Q: What does WC give for Pd3AlPb2Br2 (Imm2)?
A: The density of states N(E) averaged over approximately E_F ± 0.2 eV is 0.352 states/eV per atom.